Compound  Space group  Case  Theory  Remark  Maximum atomic magnetic moment [Bohr magnetons]  Lowest signed atom-resolved magnetic moment (positive along the largest moment) [Bohr magnetons]  net magnetic moment per 4-atom cell (sum of atomic moments) [Bohr magnetons]
cobalt metal  Fm-3m, no. 225  freestanding 0.69 nm (100) film, 4-atomic-layer-thick film  DFT-PBEsol  a lower magnetic state may have been missed  1.79  1.58  6.74